First-principles data

According to PBEsol on rescaled r2SCAN geometries, He trapped at a vacancy of N in Ta2N (P-31m) (the lowest of the inequivalent N sites, He next to 3 Ta, including the vacancy's formation, He taken from He gas, removed N referred to the pure element) (remark: not checked against measurements) has a solution energy (without zero-point energy) of 6.89 eV and a solution energy (with zero-point energy from r2SCAN) of 6.99 eV.
According to r²SCAN, Zn2SnO4 (P4122) containing 7.7×10²⁰ cm⁻³ substitutional Ce on Sn sites (6.25% site fraction) (periodically repeated neutral dopants, lattice constants fixed at the undoped r2SCAN values, no SOC) (remark: not checked against measurements) has a mean energy of the lowest Ce f level in the conduction band (above the valence band edge) of 2.24 eV, a bottom of the lowest Ce f level in the conduction band (above the valence band edge) of 2.24 eV, a top of the lowest Ce f level in the conduction band (above the valence band edge) of 2.24 eV, a filling of the lowest Ce f level in the conduction band of 0.0 % and a share on Ce of the lowest Ce f level in the conduction band of 99 %.
At the G₀W₀@r2SCAN + r2SCAN+rVV10 relaxation energies level, Ti in an interstitial position (Ti_i) in rhombohedral Bi2Se3 (remark: a lower state may be missing; spin-orbit coupling matters here, and is left out; less sure for a partly filled d or f shell; a charge may not be stable; not converged with the cell's size; not checked against measurements) shows a transition level above valence band (+4/+3) of 0.36 eV.
At the r2SCAN+rVV10 level, the reaction O(g) → O(surface) on 21.7 O per nm² adsorbed on fully Cl-capped Ge(111) (one Cl on every topmost Ge) (surface area of 1.25 nm² per cell) (remark: this method missed its lab check on metals; a rebuilt layer, which a real surface needn't reach) shows a mean reaction energy (from zero up to this coverage) of -5.37 eV.
At the HSE06 on r2SCAN geometries level, an O atom (bonded to 1 Ga and 2 Zn; 3.29 Å from the defect) at interstitial H (charge -1; as a hydroxyl; nearest metals Ga at 2.4 Å, Ga at 2.6 Å, Zn at 2.7 Å, Ga at 2.8 Å and Ga at 2.8 Å) in amorphous oxide of Ga and Zn in the atomic ratio 1:1 (remark: such values missed their lab check; a learned potential made the glass; metals trap two of the electrons) shows a quadrupole coupling C_Q of ¹⁷O of 6.56 MHz.
According to r2SCAN + harmonic transition-state theory, a near-interface Si-O bond in monoclinic HfO2(001) on a-SiO2 (0.6 Å into the amorphous SiO2 from interface 1, total charge 0, reaction: Si-O + HCl → Si-Cl + H-O) (remark: one path at one site in one model; the bonds that change differ from those named; an end point may not be fully relaxed; only H's modes are counted; no tunnelling; not checked against measurements) has a kinetic isotope effect on the forward rate, hydrogen over deuterium (at 125 °C) of 2.3, a kinetic isotope effect on the forward rate, hydrogen over deuterium (at 400 °C) of 1.8, a kinetic isotope effect on the reverse rate, hydrogen over deuterium (at 125 °C) of 3.8 and a kinetic isotope effect on the reverse rate, hydrogen over deuterium (at 400 °C) of 2.3.
According to HISS, a Ga vacancy near the HfO2/GaN(0001) interface (GaN side of interface 1, the Ga-face (0001) of GaN facing HfO2, 6.1 Å in, 4 N neighbours) (remark: one site in one model; a broken-symmetry spin state; the same calculation in HSE06 missed its lab check) has an effective correlation energy U (charge 0) of 0.54 eV.
According to B3LYP-D4/C-PCM with 12 explicit outer waters, the uncharged aqueous species [Mg(H3SiO4)(OH)(H2O)4] (octahedral, singlet, ligand bound by 1 O, protonated at O ×3; ligand, in any protonation state: silicate) has a mean bond length from Mg to the ligand's O of 2.041 Å, a mean bond length from Mg to water of 2.139 Å, a mean bond length from Mg to hydroxide of 2.073 Å, a number of hydrogen bonds donated to the outer waters of 9 and a number of hydrogen bonds accepted from the outer waters of 5.
According to HSE06-D3(BJ), the band of the rock of CH3 bonded to Si (the highest in wavenumber of 3 such; 3 modes per cell) at the reacting site after the step O-H* + SiMe3(NMe2) → O-SiMe3* + HNMe2 on α-quartz SiO2(10-10) with 7.6 vicinal silanols per nm² (1.3 nm² cell) (remark: not checked against measurements; the product may have lower forms) has an infrared intensity (per cell, field normal to the surface) of 78 km/mol.
According to r²SCAN, an extra Sn atom in amorphous silicon oxycarbide with 9% C and no H (charge 0, mean over cells) (remark: not checked against measurements; the glass is a bond-switching model; a lower path may be missing) has a barrier to migrate 10 Å from its lowest site of 3.31 eV.
According to r2SCAN molecular dynamics, one impact of a neutral 25 eV F atom on bare Si(100), with buckled dimers (p(2×2)) (incident along the normal, on a line that passes 1.79 Å from Si at the top and 0.84 Å from Si 1.4 Å below the top, slab at 0 K, depths below the host's highest atom, negative above it) (remark: one trajectory, not a mean) has a depth of the projectile (at 22.6 fs) of 0.77 Å, a depth of the projectile (at 24 fs) of 0.93 Å, a depth of the projectile (at 62.9 fs) of 3.23 Å, a depth of the projectile (at 183.7 fs) of 5.39 Å, a depth of the projectile (at 401.8 fs) of 4.34 Å and a depth of the projectile (at 560.2 fs) of 3.61 Å.
At the r2SCAN-D4//ωB97X-D3(BJ) level, the gas-phase ion-pair formation e⁻ + PMe2(OiPr) → PMe2⁻ + OiPr⁺ (rearranged) + e⁻ (remark: not checked against measurements) shows a thermochemical threshold energy at 0 K of 8.60 eV.